Calculations on Nb3V3Fe2 (Fmmm) with DFT-PBEsol yield a mean nearest-neighbour (NN) distance of vanadium for a coordination number of 8 of 2.619 Å.